DFT results

With DFT (r2SCAN), we obtain for an O atom (neighbours Ga at 1.98 Å (which has 4 O), Zn at 2.05 Å (4 O), In at 2.16 Å (5 O), In at 2.18 Å (5 O); 2.38 Å from the defect) at an O vacancy holding one H (charge +1; as H on metal; the missing O was bonded to 1 In, 1 Ga and 2 Zn; nearest metals Ga at 1.8 Å, Zn at 2.0 Å, In at 2.1 Å, Zn at 2.7 Å and Zn at 3.0 Å) in a-InGaZnO (In:Ga:Zn = 5:1:6) (remark: not checked against measurements; a learned potential made the glass; without the cell's charged background, about 0.2 eV higher per unit of positive charge; with the core hole its sign may differ) an initial-state O 1s binding-energy shift (relative to its element's mean in the defect-free film) of 0.79 eV and an initial-state O 1s binding-energy shift (relative to the same atom without the defect) of 0.71 eV. With DFT (r2SCAN), we obtain for a Ga atom (bonded to 4 O; 2.51 Å from the defect) at interstitial H (charge -1; as a hydroxyl; nearest metals Zn at 2.4 Å, Zn at 2.5 Å, Ga at 2.5 Å, Ga at 2.5 Å and In at 2.8 Å) in amorphous InGaZnO<sub>4</sub> (remark: not checked against measurements; a learned potential made the glass; metals trap two of the electrons, and in HSE06 such forms are almost never as stable as charge +1; without the cell's charged background, about 0.2 eV higher per unit of positive charge; with the core hole its sign may differ) an initial-state Ga 1s binding-energy shift (relative to its element's mean in the defect-free film) of -0.26 eV and an initial-state Ga 1s binding-energy shift (relative to the same atom without the defect) of 0.00 eV. With r2SCAN ΔSCF on r2SCAN+rVV10 geometries, we obtain for an O atom (bonded to H and C; donating an H bond to N) of intact adsorbed acetic acid on bare TiN(100) surface (θ = 0.86 nm⁻²) (remark: not checked against measurements; the hole is probably overscreened in this small cell) a core-level O 1s binding-energy shift (relative to O bonded to H and C in gaseous AcOH, after adding the adsorbate-free surface's work function) of -3.65 eV and a final-state (screening) part of the O 1s shift (relative to O bonded to H and C in gaseous AcOH, after adding the adsorbate-free surface's work function) of -3.34 eV. With DFT-PBEsol, we obtain for oxygen-deficient ferroelectric o-phase HfO<sub>2</sub> (Pca2_1), uncompensated, O-site vacancy fraction 1.56% ((111)-oriented film, -2% biaxial strain, Hf<sub>32</sub>O<sub>63</sub> supercell) (remark: not checked against measurements) a calculated band gap (counting any defect levels) of 1.79 eV. With LAK on r2SCAN geometries, we obtain for crystalline InGaZnO<sub>4</sub> (R3m) containing 4.9×10²⁰ cm⁻³ of substitutional Zr on 4% of the Ga positions (non-SOC calculation, crystal with distinct Ga and Zn layers, ordered array of charge-neutral dopants, undoped lattice constants from r2SCAN) (remark: not checked against measurements) a Fermi level above the conduction band edge (undoped host with as many electrons in jellium) of 0.763 eV. Calculations on a surface N atom (bonded to 3 H and Al; donating an H bond to Cl, donating an H bond to N; 0.1 Å above the adsorbate-free surface's top heavy atom) beside reacted HCl (split into Cl (with no bond to the surface) and H (on N)) on AlN(10-10), with one NH2 on each top Al and one H on each top N (coverage 1.08 per nm²) with r2SCAN ΔSCF on r2SCAN+rVV10 geometries (remark: its lab check passed, but had no case like this; other products may be lower) yield a core-level N 1s binding energy (from the vacuum level of the adsorbate-free surface, calibrated to one measured line) of 404.02 eV, a core-level N 1s binding-energy shift (relative to the substrate's own line) of 3.16 eV, an initial-state part of the N 1s shift (relative to the substrate's own line) of 1.81 eV and a final-state (screening) part of the N 1s shift (relative to the substrate's own line) of 1.35 eV. With r2SCAN+rVV10, we obtain for HfO<sub>2</sub> (polar orthorhombic, Pca2_1) co-doped with Y on 3.12% and Gd on 3.12% of cation sites, with charge-compensating vacancies on 1.56% of the O sublattice (cell relaxed to zero stress, single Hf<sub>30</sub>YGdO<sub>63</sub> SQS, all units switched together via the tetragonal structure) (remark: this method missed its lab check; the tetragonal structure is distorted; real films switch at far lower fields) an intrinsic coercive field from the path's steepest slope (forward) of 16.4 MV/cm and an intrinsic coercive field from the path's steepest slope (backward) of 12.3 MV/cm. Calculations on a C atom (in C2H6Ga; bonded to 3 H and Ga; one of 2 alike) of the adsorbed product of the step Si-H* + GaMe3 → Si-GaMe2* + CH4 on Si(100)-(2×1):H with H–Si–Si–H dimers (θ = 0.85 nm⁻²) with r2SCAN ΔSCF on r2SCAN+rVV10 geometries (remark: not checked against measurements; the product may have lower forms) yield a core-level C 1s binding-energy shift (relative to C bonded to 3 H and Ga in gaseous GaMe3) of -1.01 eV, an initial-state part of the C 1s shift (relative to C bonded to 3 H and Ga in gaseous GaMe3) of 0.52 eV and a final-state (screening) part of the C 1s shift (relative to C bonded to 3 H and Ga in gaseous GaMe3) of -1.53 eV. With DFT (r2SCAN), we obtain for a vacant scandium site next to a vacant oxygen site in cubic Sc<sub>2</sub>O<sub>3</sub> (Ia-3) (net charge -1, at the Sc lattice position having 6 O atoms 2.08 to 2.16 Å away) a Bader charge of O (one atom 3.3 Å from the defect's centre) of -1.32 e, a Bader charge of Sc (one atom 3.4 Å from the defect's centre) of 2.07 e, a Bader charge of O (one atom 3.4 Å from the defect's centre) of -1.41 e, a Bader charge of Sc (one atom 3.5 Å from the defect's centre) of 2.07 e, a Bader charge of O (one atom 3.5 Å from the defect's centre) of -1.41 e and a Bader charge of Sc (mean over 2 atoms 3.8 Å from the defect's centre) of 2.06 e. With RPBE//rev-vdW-DF2, we obtain for cyclo[CH(O)CHCH<sub>2</sub>CH<sub>2</sub>CHCH]* + O* → cyclo[CH(O)CHCH<sub>2</sub>CHCHCH]* + OH* on Rh(211) (remark: not checked against measurements) a reaction energy (each species adsorbed separately) of -0.55 eV. With rev-vdW-DF2, we obtain for the reaction NH<sub>3</sub>* + F* → NH<sub>2</sub>* + HF* on Al-terminated RuAl(100) a N-H distance in the transition state (breaking bond) of 1.74 Å, a H-F distance in the transition state (forming bond) of 0.97 Å, a magnitude of the transition state's imaginary frequency (rigid slab) of 108 cm-1, a net Bader charge on the adsorbate in the transition state of -0.92 e and a zero-point correction to the forward barrier of -0.07 eV. With RPBE-D3//r2SCAN+rVV10, we obtain for ZrCl<sub>4</sub> on F-functionalized α-cristobalite SiO<sub>2</sub>(101) (4.9 F per nm²) (non-dissociative adsorption, θ = 0.61 nm⁻²) (remark: not checked against measurements) an adsorption energy (negative if bound) of -0.32 eV. With r2SCAN+rVV10, we obtain for CoCp2 adsorbed on 4H-SiC(0001), with one OH on each top Si atom (coverage 1.02 per nm², intact) (remark: not checked against measurements; the gap nearly closes, so it's sensitive to the cell and method; an idealized termination) an adsorption energy (negative if bound) of -0.53 eV. Calculations on the gas-phase ion-pair formation e⁻ + GeClBr3 → GeBr3⁺ + Cl⁻ + e⁻ with ωB97M-V//ωB97X-D3(BJ) (remark: not checked against measurements) yield a thermochemical threshold energy at 0 K of 8.18 eV. With ωB97X-D3(BJ), we obtain for the gas-phase protolysis IrCp(CO)2 + N2H4 → Ir(NH2NH)(CO)2 + CpH a reaction entropy at 298 K and 1 bar of 9.8 J/(mol K) and a zero-point contribution to the reaction enthalpy of -1.9 kJ/mol. Calculations on the reaction HfCl4 → HfCl3* + Cl* at a full inhibitor layer of methanesulfonic acid (bound by MeSO3H → CH3SO3* + ½ H2; 5.7 per nm²) on bare ruthenium(0001) (1.57 nm² surface unit cell) with r2SCAN+rVV10 (remark: not checked against measurements; includes a rearrangement of the surface; the inhibitors move aside, over an unknown barrier; the top may be a constrained point on the way into the layer) yield a transition-state energy (relative to the separated reactants) of -0.01 eV and a shift of the transition-state energy by the inhibitor (inhibited less uninhibited surface, each at its best site) of 2.81 eV.